DFT results

sulfur solute at the Σ11[11̄0](113) symmetrical tilt grain boundary in face-centered cubic iridium, areal solute density 1/0.86 nm⁻² / r2SCAN (remark: this method missed its lab check) / segregation energy from a substitutional site in bulk Ir (negative if bound) (most stable site) -0.90 eV
W at the Ir(111)/TiN(111) coincidence interface with Ti-terminated TiN, solute coverage 1 atom per 1.02 nm², 16:13 coincidence cell, 13.9° rotation, TiN strained 0.8% and 0.8% / RPBE (remark: not checked against measurements; an idealized interface, with no sites tried inside the TiN) / segregation energy from a substitutional site in bulk Ir (negative if bound) (most stable site) 0.20 eV
S at the coincidence interface of Ir(111) with Ta-terminated WC-type TaN(0001), substituting for Ir 0.6 Å from the interface plane, one solute atom per 1.02 nm², matched at 16:13 surface cells, rotated by 13.9°, TaN strained by 2.7% and 2.7% / r2SCAN (remark: not checked against measurements; an idealized interface, with no sites tried inside the TaN) / segregation energy from a substitutional site in bulk Ir (negative if bound) -0.80 eV